DFT results

Formula & Symmetry & Functional & Remark & Result \\
\hline
Mg5TiSn2 & C222 & SOGGA & - & electronic DOS in a window of about ±0.2 eV centered on the Fermi energy 0.613 states/eV per atom; spin polarisation of the electronic states near the Fermi level -3.63 %; max. atomic spin moment ms 0.593 μB \\
LuNiAs & P6₃/mmc & PBEsol+U & doubtful & electronic DOS in a window of about ±0.2 eV centered on the Fermi energy 0.363 states/eV per atom \\